* Na5PrW4O16 (I41/a): DFT-HSE06 (remark: 4f levels left out) theoretical band gap 6.34 eV
* CaAc2HfS6 (P21/c): DFT-HSE06 theoretical band gap 3.14 eV
* Ir2GaSi (Fm-3m): DFT-r2SCAN theoretical band gap 0.00 eV
* KBO2 (R-3c): GW (G0W0@r2SCAN) theoretical band gap 7.75 eV
* GaAlH6 (R-3): DFT-r2SCAN theoretical band gap 0.82 eV
* K2Pd3Se4 (Fddd): DFT-HSE06 theoretical band gap 1.52 eV
* dipotassium peroxide (C2/m): DFT-HSE06 theoretical band gap 4.13 eV
* TiP2S6 (Fdd2): DFT-HSE06 theoretical band gap 2.33 eV
* Cs2S2O7 (C2): DFT-HSE06 theoretical band gap 6.88 eV
* Ca3MgSi2 (Pmn21): DFT-HSE06 theoretical band gap 0.61 eV
* PdTeSe (P-3m1): r2SCAN+rVV10 theoretical band gap 0.00 eV
* SrAl(HF2)F4 (C2): DFT-r2SCAN theoretical band gap 7.89 eV